{"compound": "bond cleavage in Mo(NH3)P(PF3)3* yielding Mo(NH3)(PF3)3* and P* on the Mo/N-terminated (001) facet of β-phase Mo2N", "method": "rev-vdW-DF2", "remark": "the barrier may be too low, as DFT didn't follow the whole path", "transition-state Mo–P bond length for the bond being broken [Å]": 3.59, "abs(ν_imag) at the TS, rigid slab [cm^-1]": 19, "q_Bader(ads) at the TS [e]": -1.25, "ΔZPE‡ (forward) [eV]": -0.02}